DFT results

Task: estimate the r2SCAN, from the optical spectrum result for BaAl<sub>3</sub>Si [I4mm].
Answer: plasma frequency ω<sub>p</sub> of the free electrons 4.29 eV